First-principles data

Compound; Case; Theory; Remark; Result
amorphous MoO3 with an OH density of 4.1 nm⁻², as a model of native Mo oxide; "reaction O-H* + MoCl5 → O-MoCl4* + HCl at a full inhibitor layer of (dimethylamino)trimethylsilane (bound by SiMe3(NMe2) + H* → SiC3H9* + C2H7N; 2.7 per nm²), 1.46 nm² supercell"; rev-vdW-DF2//r²SCAN+rVV10; "not checked against measurements; a surface atom is drawn up, over an unknown barrier; from a constrained structure, not a true saddle; may be too low, as electrons probably enter the slab's coarsely sampled conduction band; one patch of a glass that a learned potential made; the true top may be higher"; "transition-state energy (relative to the separated reactants) -0.22 eV; activation barrier (from the adsorbed state) 0.38 eV; shift of the transition-state energy by the inhibitor (inhibited less uninhibited surface, each at its best site) 0.00 eV"
TiN (100), bare; "reaction AlHMe2 → C2H6Al* + H* (by C-H scission, on the surface's metal atoms; AlHMe2 = hydridodimethylaluminium) at a full inhibitor layer of aniline (bound by aniline → C6H6N* + ½ H2; 4.5 per nm²), less one molecule per cell,, 1.78 nm² supercell"; rev-vdW-DF2//r²SCAN+rVV10; not checked against measurements; "transition-state energy (relative to the separated reactants) 0.63 eV; activation barrier (from the adsorbed state) 2.32 eV; shift of the transition-state energy by the inhibitor (inhibited less uninhibited surface, each at its best site) 1.02 eV; reaction energy (from the separated reactants to the adsorbed products) -0.40 eV"
Ru(0001), with a full layer of H in fcc hollows; reaction MoOCl4 → MoCl4* + O*, 1.01 nm² cell; r²SCAN+rVV10; this method missed its lab check on barriers; transition-state energy (relative to the separated reactants) 0.71 eV
(2×1)-O/W(110) with 1/2 ML of O at 3-fold sites; "reaction [C4H9S]* + HfCl4 → Cl* + [C4H9S]HfCl3* at a full inhibitor layer of butanethiol (bound by BuSH → C4H9S* + ½ H2; 5.3 per nm²), less one molecule per cell,, 1.70 nm² supercell"; optB88-vdW//r²SCAN+rVV10; "not checked against measurements; the reference layer relaxed to a lower form; the top may be a constrained point on the way into the layer"; transition-state energy (relative to the separated reactants) 0.62 eV
monoclinic HfO2(001) after amination to coverages of 3.8 nm⁻² bridging NH2 and 3.8 nm⁻² bridging OH; "reaction N-H* + HfCl4 → N-HfCl3* + HCl at a full inhibitor layer of butanethiol (bound by BuSH + NH2* → C4H9S* + NH3; 3.8 per nm²), less one molecule per cell,, 1.06 nm² supercell"; HSE06-D3(BJ)//r²SCAN+rVV10; "not checked against measurements; an unconfirmed saddle; the slab has a lower form"; "transition-state energy (relative to the separated reactants) -0.18 eV; activation barrier (from the adsorbed state) 2.26 eV; shift of the transition-state energy by the inhibitor (inhibited less uninhibited surface, each at its best site) 1.00 eV"
bare Cu(111); "reaction Si2Cl6 → Si(SiCl3)Cl2* + Cl* at a full inhibitor layer of aniline (bound by aniline → C6H6N* + ½ H2; 5.4 per nm²), 1.48 nm² cell"; optB88-vdW//r²SCAN+rVV10; "not checked against measurements; a surface atom is drawn up, over an unknown barrier; from a constrained structure, not a true saddle; its electronic state is in doubt"; "transition-state energy (relative to the separated reactants) 2.33 eV; activation barrier (from the adsorbed state) 2.83 eV; shift of the transition-state energy by the inhibitor (inhibited less uninhibited surface, each at its best site) 2.19 eV"
GaN(0001) with 75% of the surface Ga atoms bearing OH and 25% bearing H2O; reaction O-H* + MoO2Cl2 → O-MoOCl2(OH)*, 1.05 nm² supercell; optB88-vdW//r²SCAN+rVV10; "r2SCAN+rVV10 missed its lab check on barriers; other bonds change too; the polar slab has an unscreened field; the slab has a lower form"; transition-state energy (relative to the separated reactants) -0.63 eV
bare Si-Co-Si-terminated CoSi2(111) surface; "reaction MoO2Cl2 → MoO2Cl* + Cl* at a full inhibitor layer of (dimethylamino)trimethylsilane (bound by SiMe3(NMe2) → SiC5H14N* + H*; 2.7 per nm²), 1.10 nm² supercell"; rev-vdW-DF2//r²SCAN+rVV10; "not checked against measurements; the inhibitors move aside, over an unknown barrier; the top may be a constrained point on the way into the layer"; "transition-state energy (relative to the separated reactants) 0.17 eV; shift of the transition-state energy by the inhibitor (inhibited less uninhibited surface, each at its best site) 2.72 eV"